crystal, functional, total energy change from the initial state [eV]
"Si: silicon with 1 B, 1 O and 1 H added, and 2 Si removed, structure 918eb6", PBEsol, -0.09